Calculated properties

a free-standing (001) film of 6 cation layers cut from polar orthorhombic (Pca21) ZrO2, polar axis c, 1×2 cell, with 2 × (OH⁻ added on the positive face and H⁺ added on the negative face), doped with 2 In for Zr and 1 O vacancy per 53 Å² cell, dopants in the outermost cation layer at the polarization's positive face
functional: one-shot HSE06 on r2SCAN+rVV10 orbitals and geometries
remark: the same calculation in r2SCAN+rVV10 missed its lab check; includes a lasting rearrangement of the host; includes a rearrangement of a face with the dopants in the middle
In segregation energy relative to the film centre, negative when favourable: -0.117 eV per In